DFT results

[Fe(C2H8N2)3]3+ cation in aqueous media, octahedral, doublet, ligand bound by 6 amine N; ligand, in any protonation state: ethylenediamine / ωB97M-V/SMD//B3LYP-D4 with no outer waters / intrinsic atomic orbital charge on Fe: 1.32 e / mean intrinsic atomic orbital charge per ethylenediamine ligand: 0.56 e / intrinsic atomic orbital charge on the most positive H: 0.348 e / spin population on Fe: 1.11
[Fe(C2H4NO2)3] in water, distorted octahedral, sextet, ligand bound by 3 amine N and 3 carboxyl O; ligand, in any protonation state: glycinate / ωB97M-V/SMD//B3LYP-D4 with no outer waters / intrinsic atomic orbital charge on Fe: 1.87 e / mean intrinsic atomic orbital charge per glycinate ligand: -0.62 e / intrinsic atomic orbital charge on the most positive H: 0.346 e / spin population on Fe: 4.30